DFT results

Calculations on monoclinic Ge1 Sb1 Ti6 (C2/m) (m/n superlattice, m = 2, n = 2) with WC yield a volume of 16.4 Å³/atom.
Calculations on triclinic Bi2 Cu1 Fe3 Sb2 Te4 (P1) (m/n superlattice, m = 2, n = 2) with hybrid DFT (HSE06) (remark: not the ground state) yield a magnetic moment per atom of 0.75 μB/atom.
With SevenNet-l3i5 (machine-learned potential), we obtain for cubic Ba2 Nb1 O6 Ru1 (Fm-3m) a bulk modulus of 166 GPa.
Calculations on hexagonal Cr1 Ti10 V1 (P-62m) (m/n superlattice, m = 1, n = 1) with SevenNet-0 (machine-learned potential) yield a bulk modulus of 118 GPa.
With DFT (r2SCAN), we obtain for trigonal Br1 Cl1 H2 O2 Pb2 (P3m1) a direction-averaged hole mass mh (harmonic mean) of 1.775 m_e and a median optical transition energy of 6.473 eV.
With WC, we obtain for orthorhombic Al1 Co2 Ga1 Sc1 (Cmmm) (m/n superlattice, m = 1, n = 1) a density of states within about 0.4 eV of the Fermi energy of 0.712 states/eV per atom.
Calculations on tetragonal ordered Ta₀.₅Nb₀.₅Mo₃ (P4/mmm) (m/n superlattice, m = 2, n = 2) with DFT (r2SCAN) yield a mass density of 10.90 g/cm³, a ⟨dNN⟩ of 2.757 angstrom, an a of 4.505 angstrom, a cell parameter along the c axis of 12.75 angstrom, an average nearest-neighbor distance around Nb (CN = 8) of 2.758 angstrom and an average nearest-neighbor distance around Ta (CN = 8) of 2.760 angstrom.
With WC, we obtain for cubic Al1 Fe1 La2 O6 (Fm-3m) (m/n superlattice, m = 1, n = 1) (remark: doubtful: the result may owe much to the strain of another method's geometry) a magnetic moment per atom of 0.47 μB/atom.
With hybrid DFT (HSE06), we obtain for Cs3RbK2BiAs (P3m1) (1 + 1 superlattice) a ΔHf of -0.36 eV per atom.
Calculations on orthorhombic Ca1 P2 Pd4 Si2 Y1 (Pmn2₁) (m/n superlattice, m = 2, n = 2) with SevenNet-l3i5 (machine-learned potential) yield a ΔHf of -0.92 eV per atom.
Calculations on tetragonal In2 Ni1 (I4/mcm) with vdW-DF3-opt1 yield a density of states within about 0.4 eV of the Fermi energy of 0.474 states/eV per atom.
With revM06, we obtain for tetragonal ordered ZnTe₀.₂₅S₀.₂₅Se₀.₅ (I-4) (m/n superlattice, m = 1, n = 1) a computed bandgap energy of 3.72 eV.
With DFT (PBEsol), we obtain for LaScZr2P4 (P21/m) (2 + 2 superlattice) a volume of 19.9 Å³/atom.
With DFT (r2SCAN), we obtain for tetragonal Ag1 Au1 In4 (P4/nbm) (m/n superlattice, m = 1, n = 1) (remark: doubtful) a density of states within about 0.4 eV of the Fermi energy of 0.333 states/eV per atom.
Calculations on hexagonal ordered GdNiSn₀.₅Ge₀.₅ (P-6m2) (m/n superlattice, m = 1, n = 1) with SCAN+rVV10 yield a computed bandgap energy of 0.00 eV.
Calculations on ZnCN2 (R-3m) with PET-OMAD-S (machine-learned potential) yield an elastic stiffness coefficient c44 of 7.49 GPa, a maximum phonon frequency at Γ (simulation cell) of 2056 cm⁻¹ and a VRH Poisson's ratio of 0.389.
Calculations on orthorhombic Co1 Fe1 Mn1 (Cmmm) (m/n superlattice, m = 1, n = 1) with SCAN yield a magnetic moment per atom of 1.88 μB/atom.
With DFT (r2SCAN), we obtain for triclinic Ag1 Ca1 Mg1 Sr1 (P-1) (m/n superlattice, m = 2, n = 2) an average nearest-neighbor distance around Ca (CN = 7) of 3.425 angstrom.
Calculations on orthorhombic Fe1 Mn1 Mo2 V4 (Pmm2) with hybrid DFT (HSE06) yield a ΔHf of 0.16 eV per atom.
With DFT (r2SCAN), we obtain for orthorhombic As1 Ga2 In1 P1 Sb1 (Pmn2₁) (m/n superlattice, m = 2, n = 2) a ΔHf of -0.32 eV per atom.
With r2SCAN+rVV10, we obtain for cubic Ir2 Li1 Si1 (Fm-3m) a volume of 11.9 Å³/atom.
With HSE06+BSE, we obtain for tetragonal La1 Lu1 O8 V2 (I-4m2) (m/n superlattice, m = 1, n = 1) (remark: doubtful) an electron–hole binding energy of the lowest direct excitonic state of 1.124 eV, an E_opt (first bright exciton) of 3.884 eV and a refractive index at 589 nm including excitonic effects of 2.150.
With DFT (r2SCAN), we obtain for LiMgYAg (I-4m2) (3 + 3 superlattice) a density of states within about 0.4 eV of the Fermi energy of 0.751 states/eV per atom.
Calculations on tetragonal C1 Ca6 Mg2 N1 (P4/mmm) (m/n superlattice, m = 2, n = 2) with DFT (r2SCAN) yield a ΔHf of -0.19 eV per atom.